At the PET-MAD (a learned potential) level, structure 2 of the Mo Σ11(332) boundary with S occupying interstice 2 shows a segregation energy per defect of -3.08 eV, a grain boundary energy of 1.41 J/m² and a GB excess volume of 0.276 angstrom.

According to r2SCAN meta-GGA, the S-doped Ru (10-13) GB (substitutional, loose + tight sites) has a segregation energy per defect of -1.50 eV, a grain boundary energy of -1.36 J/m², a GB excess volume of 1.11 angstrom and an area-specific resistance (ASR) of 0.7207 fΩ m².

At the r2SCAN meta-GGA level, a Σ11(113) CSL boundary in Cu with C occupying interstice 1 in a 4-fold enlarged cell shows a segregation energy per defect of -0.771 eV, a grain boundary energy of 0.0652 J/m², a GB excess volume of 0.221 angstrom and an area-specific resistance (ASR) of 0.3545 fΩ m².

According to PET-MAD (a learned potential), a Σ3(111) grain boundary in Mo with C in hole 1 and S in hole 3 and its roomy atom taken out has a segregation energy per defect of -1.71 eV, a grain boundary energy of -0.514 J/m² and a GB excess volume of 1.10 angstrom.

At the r²SCAN (relaxing) level, a Σ5(310) grain boundary in Mo with O in hole 1 and O in hole 2 shows a segregation energy per defect of -2.01 eV, a GB excess volume of 1.13 angstrom and an area-specific resistance (ASR) of 1.849 fΩ m².

According to r²SCAN (relaxing), the Σ17(410) GB of Cu with S inserted in cavity 1 has a segregation energy per defect of -0.75 eV, a grain boundary energy of 0.549 J/m², a GB excess volume of 0.857 angstrom and an area-specific resistance (ASR) of 0.7158 fΩ m².

According to PET-MAD (a learned potential), the Ru (10-14) GB with C interstitials at sites 1 and 2 has a segregation energy per defect of -1.15 eV, a grain boundary energy of 0.218 J/m² and a GB excess volume of 0.488 angstrom.

According to PET-MAD (a learned potential), a Σ13(134) grain boundary in Cu with vacancies at both the loose site and the tight site has a segregation energy per defect of -1.18 eV and a GB excess volume of 0.272 angstrom.

According to PET-MAD (a learned potential), Mo Σ3(111) GB + B (interstitial, site 1) has a segregation energy per defect of -2.06 eV, a grain boundary energy of -0.119 J/m² and a GB excess volume of 0.534 angstrom.